First-principles data

Ni adatom on a free-standing 1T-TiS2 monolayer containing a single top-layer S vacancy by HSE06+rVV10 on r²SCAN+rVV10 geometries (remark: not checked against measurements) -> out-of-plane diffusion barrier across the sheet from the top side, from the landing site 1.31 eV, through-sheet diffusion barrier from below, starting at the landing site 1.71 eV
one Co atom on free-standing monolayer 1T-PtSe2 with one Pt vacancy by r²SCAN+rVV10 (remark: not checked against measurements; may not be converged; a trap on the path costs more to leave; from below, a trap on the path costs more to leave) -> out-of-plane diffusion barrier across the sheet from the top side, from the landing site 0.09 eV, through-sheet diffusion barrier from below, starting at the landing site 2.68 eV
one Ga atom on free-standing monolayer 1H-MoS2 with one S vacancy in the upper face by rev-vdW-DF2 on r²SCAN+rVV10 geometries (remark: not checked against measurements) -> out-of-plane diffusion barrier across the sheet from the top side, from the landing site 5.17 eV, through-sheet diffusion barrier from below, starting at the landing site 4.77 eV
lone Ti atom on a substrate-free h-BN monolayer having a single vacancy at an N site by RPBE on r²SCAN+rVV10 geometries (remark: not checked against measurements; a trap on the path costs more to leave) -> out-of-plane diffusion barrier across the sheet from the top side, from the landing site 1.88 eV, through-sheet diffusion barrier from below, starting at the landing site 1.88 eV
isolated Cu atom on substrate-free 1H-WSe2 single layer with a same-side Se vacancy pair on nearest-neighbour sites of the upper face by HSE06+rVV10 on r²SCAN+rVV10 geometries (remark: not checked against measurements) -> out-of-plane diffusion barrier across the sheet from the top side, from the landing site 3.24 eV, through-sheet diffusion barrier from below, starting at the landing site 1.64 eV
Pt adatom on free-standing graphene with a F-passivated six-atom pore (one ring missing), one F on each of the 6 rim atoms by r²SCAN+rVV10 (remark: not checked against measurements; a trap on the path costs more to leave) -> through-sheet diffusion barrier from where the atom lands 2.13 eV
one Au adatom on free-standing monolayer 1H-MoS2 with one Mo replaced by Re by r²SCAN+rVV10 (remark: not checked against measurements) -> through-sheet diffusion barrier from where the atom lands 5.34 eV
isolated gallium atom on a free-standing hexagonal BN monolayer with a divacancy by r²SCAN+rVV10 (remark: not checked against measurements; the atom falls into the opening, which then holds it; a hop in from further out wasn't calculated; leaving the opening costs more) -> through-sheet diffusion barrier from where the atom lands 0.00 eV